First-principles data

Q: What does r²SCAN with the gap of HSE06, with independent particles give for LiAlSiTe4 [I-4]?
A: The film's extinction coefficient k at 248 nm is 1.91 and the film's refractive index n at 248 nm is 2.92.

Task: estimate the r²SCAN result for the (01-12) surface plane of ScCu2LuS4 [P3m1, trigonal] (remark: may be polar).
Answer: surface energy 0.58 J/m2

Task: estimate the r²SCAN result for MgTbB5O10 [P2_1/c, monoclinic].
Answer: volume 8.9 Å³/atom

Q: What does r²SCAN give for ReMo4Ta4Hf3 [R3m, rhombohedral]?
A: The magnetic moment is 0.00 μB/atom.

Q: What does r²SCAN give for the (101) surface plane of TlCs3Sb2 [C2/m, monoclinic]?
A: The surface energy is 0.11 J/m2.

Task: estimate the r²SCAN+rVV10 result for Ge4Te3Se [P2/c, monoclinic].
Answer: formation energy -0.05 eV/atom

Q: What does r²SCAN give for Be2SiO4 [R-3] (temperature: 300)?
A: The lattice thermal conductivity along c at 300 K by the Boltzmann equation in r2SCAN is 85.03 W/(m K) and the ratio of the lattice thermal conductivity to the linear expansion at 300 K in r2SCAN is 20.39 MW/m.

Q: What does r²SCAN give for the (331) surface plane of Sn2Sr6NH [Fm-3m, cubic] (remark: may be polar)?
A: The surface energy is 0.77 J/m2.

Q: What does r²SCAN give for Ta2NbRh [Fm-3m]?
A: The formation energy is -0.29 eV/atom.

Task: estimate the r²SCAN+D4 result for the (101) surface plane of SbTeBr [Pnma, orthorhombic].
Answer: surface energy 0.16 J/m2

Q: What does strained cells' levels (r²SCAN, without spin-orbit coupling) give for GaAlSb2 [I-42d] (temperature: 300, bands: hse06, carriers: electrons, doping: 19)?
A: The electrons' deformation potential is 3.1 eV.

Task: estimate the a learned potential, quasi-harmonic to first order, on a structure that the potential relaxed and DFT didn't result for Al3ScSe6 [P622, hexagonal].
Answer: thermal expansion along c at 300 K by a learned potential 6.8 10⁻⁶/K

Q: What does r²SCAN+U give for cubic copper oxyselenite (temperature: 300)?
A: The share of the heat-carrying phonons' scattering that is by four-phonon collisions at 300 K by the Boltzmann equation in r2SCAN+U is 34.0 % and the free path beyond which half of the heat is carried at 300 K by the Boltzmann equation in r2SCAN+U is 5.9 nm.

Q: What does r²SCAN+U give for TaCu3O4 [I23, cubic]?
A: The bulk modulus is 80 GPa.

Q: What does r²SCAN give for the (01-13) surface plane of alpha-tantalum hemicarbide?
A: The work function is 4.07 eV.

Q: What does r²SCAN+rVV10 give for the (010) surface of Ag2GeTe3 [Cc]?
A: The surface energy is 0.39 J/m2.

Task: estimate the Boltzmann equation in PET-MAD, on a structure that the potential relaxed and DFT didn't result for ZnPbO2 [Pbca, orthorhombic] (temperature: 300).
Answer: mean lattice thermal conductivity at 300 K by the Boltzmann equation in a learned potential 0.91 W/(m K), mean lattice thermal conductivity with one isotope of each element at 300 K by the Boltzmann equation in a learned potential 0.92 W/(m K), mean width of the phonons, as a share of their frequency, at 300 K by the Boltzmann equation in a learned potential 5.30 %, share of the heat-carrying phonons' scattering that is by four-phonon collisions at 300 K by the Boltzmann equation in a learned potential 14.5 % and free path beyond which half of the heat is carried at 300 K by the Boltzmann equation in a learned potential 12.9 nm

Task: estimate the r²SCAN result for LiMg6B2 [P3m1] (spin-orbit: if heavy).
Answer: logarithmic mean energy of the phonons that couple in r2SCAN, with any correction for spin-orbit coupling 34.0 meV and product of λ and the phonons' mean square energy in r2SCAN, with any correction for spin-orbit coupling 687 meV²

Q: What does r²SCAN+rVV10 give for Na2RbAs [Fm-3m, cubic]?
A: The volume is 25.8 Å³/atom.

Q: What does r²SCAN give for Os3NiSc2 [R-3m, rhombohedral]?
A: The volume is 15.8 Å³/atom.

Task: estimate the r²SCAN result for Ba2Nb2O5 [P4/mmm].
Answer: density 6.58 g/cm³, energy above competing phases 159 meV/atom, cohesive energy 6.21 eV/atom and states at Fermi level 0.31 per eV per atom

Q: What does Boltzmann equation in the hybrid HSE06 give for delafossite copper gallium oxide (temperature: 300)?
A: The mean lattice thermal conductivity in HSE06 at 300 K is 31.1 W/(m K), the lattice thermal conductivity in its worst direction at 300 K by the Boltzmann equation in HSE06 is 24.32 W/(m K), the ratio of the best direction's lattice thermal conductivity to the worst's at 300 K by the Boltzmann equation in HSE06 is 1.84, the mean width of the phonons, as a share of their frequency, at 300 K by the Boltzmann equation in HSE06 is 1.52 % and the share of the lattice thermal conductivity that is tunnelling between modes at 300 K by the Boltzmann equation in HSE06 is 0.52 %.

Task: estimate the r²SCAN result for Ir8V3TaSc4Sb8 [P-4, tetragonal].
Answer: magnetic moment 0.00 μB/atom

Task: estimate the r²SCAN+rVV10 result for RaTe3 [P-42_1m, tetragonal].
Answer: density 6.83 g/cm³, energy above competing phases -31 meV/atom and cohesive energy 3.32 eV/atom